Calculated properties

With DFT (PBE), we obtain for SnMg₂SiN₄ (Pm, no. 6) an energy of mixing from MgSiN2 and MgSnN2 in the P3m1 structure of -4.297 meV/atom.